DFT results

Calculations on hexagonal Y-Ir-Pt-Sn compound Y3Ir2PtSn3 [P-62m] with r2SCAN yield an interband ε2 (3 eV) of 17 and an interband ε2 (5 eV) of 9.6.
Calculations on tetragonal Y-Pd-Sn compound YPdSn2 [P4/nmm] with r2SCAN yield an interband ε2 (3 eV) of 14 and an interband ε2 (5 eV) of 9.6.
With r2SCAN, we obtain for Pt8B2P [C2/m] an interband ε2 (3 eV) of 16 and an interband ε2 (5 eV) of 9.0.
With r2SCAN, we obtain for hexagonal CaAuSi (calcium gold silicide) [P63/mmc] an interband ε2 (0.5 eV) of 5.7, an interband ε2 (0.75 eV) of 5.4, an interband ε2 (1 eV) of 13, an interband ε2 (1.25 eV) of 27, an interband ε2 (1.5 eV) of 24 and an interband ε2 (2 eV) of 8.9.
With r2SCAN, we obtain for tetragonal Sr-Pd-Al compound Sr2PdAl7 [P-4m2] an interband ε2 (3 eV) of 15 and an interband ε2 (5 eV) of 4.8.
Calculations on Sc [P63/mmc] with r2SCAN yield an interband ε2 (0.5 eV) of 45, an interband ε2 (0.75 eV) of 35, an interband ε2 (1 eV) of 28, an interband ε2 (1.25 eV) of 27, an interband ε2 (1.5 eV) of 22 and an interband ε2 (2 eV) of 14.
With r2SCAN, we obtain for YScGe2 [Pmc21] an interband ε2 (3 eV) of 17 and an interband ε2 (5 eV) of 10.
Calculations on NbPt5Zn [P4/mmm] with r2SCAN yield an interband ε2 (0.5 eV) of 5.4, an interband ε2 (0.75 eV) of 10, an interband ε2 (1 eV) of 21, an interband ε2 (1.25 eV) of 32, an interband ε2 (1.5 eV) of 31 and an interband ε2 (2 eV) of 35.
Calculations on monoclinic Y3Pd2Ge4 (yttrium palladium germanide) [C2/m] with r2SCAN yield an interband ε2 (0.5 eV) of 42, an interband ε2 (0.75 eV) of 39, an interband ε2 (1 eV) of 27, an interband ε2 (1.25 eV) of 24, an interband ε2 (1.5 eV) of 21 and an interband ε2 (2 eV) of 15.
With r2SCAN, we obtain for tetragonal ScMg2ZrCu2Au2 [P-4m2] an interband ε2 (0.5 eV) of 72, an interband ε2 (0.75 eV) of 47, an interband ε2 (1 eV) of 27, an interband ε2 (1.25 eV) of 20, an interband ε2 (1.5 eV) of 14 and an interband ε2 (2 eV) of 11.
With r2SCAN, we obtain for orthorhombic Zr-Ta-Ir compound ZrTaIr2 [Pmma] an interband ε2 (3 eV) of 19 and an interband ε2 (5 eV) of 14.
Calculations on orthorhombic Ca-Zn-Ga compound Ca2Zn3Ga [Fmmm] with r2SCAN yield an interband ε2 (0.5 eV) of 64, an interband ε2 (0.75 eV) of 30, an interband ε2 (1 eV) of 32, an interband ε2 (1.25 eV) of 32, an interband ε2 (1.5 eV) of 24 and an interband ε2 (2 eV) of 9.0.